Within rev-vdW-DF2, a stack of two antiparallel PtS₂ monolayers slipping from the AbC AcB to the AbC BaC stacking sequence (compressed along the stacking direction at 1 GPa, stacking written bottom first, anions in caps) (remark: not checked against measurements) is found to have a maximum interlayer shear stress of 781 MPa.

Within optB86b-vdW, a parallel bilayer of BN sliding from Ab Bc to Ab Ca stacking (under a vertical pressure of 1 GPa, sites lettered from the bottom, anions in capitals) (remark: not checked against measurements) is found to have a maximum interlayer shear stress of 358 MPa.

a bilayer of GaSe-type In2SSe (S-In-In-Se from the bottom) on GaSe-type In2SSe (Se-In-In-S from the bottom) sliding from AbbA BaaB to AbbA CbbC stacking (anion positions in capital letters, lowest atomic plane first) was studied in r²SCAN+rVV10 (remark: not checked against measurements), where its peak interlayer shear stress (out of AbbA BaaB stacking) equals 375 MPa.